With WC, we obtain for the ScNbGe (0 0 1) surface (space group I4/mmm) (22.2 Å film) an electronic DOS in a window of about ±0.2 eV centered on the Fermi energy of 0.944 states/eV per atom.
With PBEsol, we obtain for the SrTaF7 (0 1 0) surface (space group P21/m) (14.4 Å film) a conduction band minimum below the vacuum level of 3.84 eV.
Calculations on HfZr2Co9 (space group R-3m) with PBEsol+DMFT yield a largest persistent d-electron local moment in the paramagnet of 0.463 μB, a maximum equal-time d-shell moment of 1.494 μB and a quasiparticle mass renormalization of 1.590.
With TM, we obtain for In substituting for Mo in MoIr3 (space group P63/mmc) (1 in 6) (remark: doubtful: it includes the strain energy of another functional's geometry) an energy of substitution of 0.99 eV.
Calculations on substitutional silicon on the phosphorus site (Si(P)) (next to 1 Al and 3 Ga) in GaAl2PAs2 (space group P3m1) (1 in 8) with HSE06 yield a theoretical largest gap near E_F of 1.794 eV and a theoretical occupied-unoccupied gap of 0.000 eV.
With r²SCAN, we obtain for the PtNi3Si4 (0 1 0) surface (space group P21/m) (5.1 Å film) a WF of 4.68 eV.
Calculations on a neutral O vacancy in AcCuTeO6 (space group P312) (27-atom cell) with HSE06 yield a theoretical largest gap near E_F of 2.411 eV.
Calculations on the RbLi2YCl6 (11-20) surface (space group R-3) (9.7 Å film) with r2SCAN+rVV10 yield a conduction band minimum below the vacuum level of 2.55 eV.
Calculations on a neutral Si-on-Mg antisite in MgRh2Si (space group Fm-3m) (32-atom cell, from the pure elements) with PET-MAD-S 1.6 (machine-learned potential) yield an energy of formation of 0.23 eV.
With rev-vdW-DF2, we obtain for substitutional cadmium on the gold site (Cd(Au)) in CaPd2Au4 (space group I4/mmm) (1 in 16) an electronic DOS in a window of about ±0.4 eV centered on the Fermi energy of 0.355 states/eV per atom.
Calculations on Rh3Si (space group I4/mcm) with PBEsol yield a lowest zone-center optical phonon frequency (negative if imaginary) of 71.00 cm-1.
With r²SCAN, we obtain for the IrPt3Ni3 (0001) surface (space group R-3) (8.6 Å film) an electronic DOS in a window of about ±0.2 eV centered on the Fermi energy of 1.129 states/eV per atom, a near-E_F spin polarization of -34.29 % and a maximum local spin moment of 1.011 μB.
Calculations on the SrCo2Sb2 (1 0 1) surface (space group I4/mmm) (8.0 Å film) with HSE06 (remark: doubtful: it includes the strain energy of another functional's geometry) yield a surface formation energy of 0.31 J/m².
Calculations on Sc5Bi (space group Cmmm) with LDA yield an electronic DOS in a window of about ±0.2 eV centered on the Fermi energy of 1.711 states/eV per atom.
Calculations on Nb3W5 (space group Im-3m) with HSE06 yield an electronic DOS in a window of about ±0.4 eV centered on the Fermi energy of 0.444 states/eV per atom.
With r2SCAN+SOC, we obtain for V substituting for W in WP2 (space group C2/m) (1 in 12) (remark: doubtful: it includes the strain energy of another functional's geometry) an energy of substitution of -0.95 eV.